Calculated properties

ZrSiC2 (P63mc), (10-10)-oriented surface, film thickness 8.6 Å / DFT (PBE) / E_vac − E_VBM: 2.80 eV
CsVBr3 (P63/mmc) / DFT (PBE) (remark: not the ground state) / maximum spin magnetic moment on a single atom: 2.894 μ_B [experimental value: ordered moment = 1.87 μB (CsNiCl3 type, for V, neutron diffraction)]